Simulation summary

| formula | space group | system | theory | distance from the P atom to its nearest neighbour, As (charge +2) [Å] | displacement of the P atom from the lattice site (charge +2) [Å] | distance from the P atom to its nearest neighbour, As (charge -1) [Å] | displacement of the P atom from the lattice site (charge -1) [Å] | distance from the P atom to its nearest neighbour, As (charge -2) [Å] | displacement of the P atom from the lattice site (charge -2) [Å] |
|---|---|---|---|---|---|---|---|---|---|
| ordered In₀.₂₅Al₀.₇₅As | P4̄3m | P(Al), ordered alloy | DD-RSH-CAM | 2.37 | 0.02 | 2.36 | 1.21 | 2.35 | 1.06 |